First-principles data

With kinetic Monte Carlo on r2SCAN, we obtain for oxygen on Co(0001), after 10 L of O2 at 300 K an oxygen coverage of 0.26 ML.
Calculations on oxygen on Al(111), after 300 L of O2 at 600 K with kinetic Monte Carlo on the mean of r2SCAN and BEEF-vdW (remark: a bulk oxide is more stable) yield an oxygen coverage of 1 ML.